First-principles data

Cu<sub>2</sub>Mg<sub>2</sub>Ca<sub>3</sub>As<sub>4</sub> (#164) (on the lattice of Sr3Mg2Cu2As4) was studied in r²SCAN, where its lowest zone-centre optic mode frequency (negative when imaginary) equals 49.62 cm⁻¹. Within r²SCAN, ordered Mg<sub>0.5</sub>Cd<sub>0.5</sub>S<sub>0.5</sub>Se<sub>0.5</sub> (#156) (-1% biaxial strain in the (0001) plane) is found to have a lowest zone-centre optic mode frequency (negative when imaginary) of 57.14 cm⁻¹, an isotropic average of the lattice thermal conductivity tensor at 300 K of 9.581 W/m·K, a κ<sub>L</sub> (⊥ c, 300 K) of 10.65 W/m·K, a c-axis lattice thermal conductivity at 300 K of 7.451 W/m·K and a Tr(κ<sub>L</sub>)/3 at 300 K with zero isotopic mass variance of 9.928 W/m·K. Within PET-MAD-S 1.6 (machine-learned potential), cadmium tin nitride (CdSnN<sub>2</sub>) (#122) is found to have a lowest zone-centre optic mode frequency (negative when imaginary) of 102.8 cm⁻¹. Within MACE-MPA-0 (machine-learned potential), TaBiS<sub>4</sub> (#88) is found to have a lowest zone-centre optic mode frequency (negative when imaginary) of -44.69 cm⁻¹. Within GFN1-xTB (tight binding), ordered AlP<sub>0.25</sub>As<sub>0.5</sub>Sb<sub>0.25</sub> (#121) (+2% uniaxial strain along [100]) is found to have a lowest zone-centre optic mode frequency (negative when imaginary) of 45.40 cm⁻¹. Within PBEsol, AlGa<sub>3</sub>BP<sub>5</sub> (#160) (-0.75% uniaxial strain along [11-20]) is found to have a lowest zone-centre optic mode frequency (negative when imaginary) of 59.75 cm⁻¹. Within EAM (force field), PdAg<sub>3</sub> (#221) (on the lattice of Ag3Cu) is found to have a lowest zone-centre optic mode frequency (negative when imaginary) of 123.0 cm⁻¹. Within PBEsol, Mo<sub>3</sub>NbTi<sub>4</sub>C<sub>4</sub> (#160) is found to have a lowest zone-centre optic mode frequency (negative when imaginary) of 140.9 cm⁻¹. Within PBEsol, Cd4PbS3Se2 (Imm2) is found to have a lowest zone-centre optic mode frequency (negative when imaginary) of 23.10 cm⁻¹, an average electronic part of the relative permittivity of 6.910 and a mean long-wavelength refractive index of 2.629. Within PBEsol, Sc3Pd2Zn3Si (P-62m) is found to have a lowest zone-centre optic mode frequency (negative when imaginary) of 107.3 cm⁻¹, a phonon-limited basal-plane resistivity at 300 K of 39.86 micro-ohm cm, a ρ<sub>c</sub> (phonon-limited, 300 K) of 16.22 micro-ohm cm, an electron-phonon coupling constant λ of 0.466 and an electronic mean free path at T = 300 K of 5.463 nm. ZnSn<sub>2</sub>Pb<sub>3</sub>Te<sub>6</sub> (#12) was studied in PBEsol (remark: doubtful: differences from other cells or methods may come from unequal k-meshes, smearings or other settings), where its lowest zone-centre optic mode frequency (negative when imaginary) equals -47.51 cm⁻¹. Within r²SCAN, ordered In<sub>0.8</sub>Ga<sub>0.2</sub>As (#44) (-3% uniaxial strain along [100]) is found to have a lowest zone-centre optic mode frequency (negative when imaginary) of 45.90 cm⁻¹.